DFT results

## Langmuir-Hinshelwood step hfac* + CH3CH2OH* → Hhfac* + CH3CH2O* on Ru(0001), Hhfac: hexafluoroacetylacetone (enol), hfac: hexafluoroacetylacetonate
harmonic transition-state theory on optB88-vdW//rev-vdW-DF2 results
remark: the same calculation in rev-vdW-DF2 missed its lab check on barriers; no saddle was found on the path
log10 of the backward rate constant in s⁻¹ (300 °C, per site at unit coverages): 10.3

## hydroxylated rutile-phase SnO2(110) bearing 4.7 terminal and 4.7 bridging OH groups per nm², reaction O-H* + O-GaMe2* → (O)2GaMe* + CH4 (later ligand exchange; following O-H* + GaMe3 → O-GaMe2* + CH4; the grafted Ga is bonded to one O and one OH of the surface), 1.29 nm² cell
ωB97M-V//r²SCAN+rVV10 results
remark: r2SCAN+rVV10 missed its lab check on barriers; other bonds change too; sensitive to the slab's thickness
activation barrier: 1.48 eV
reverse barrier (from the adsorbed products): 0.76 eV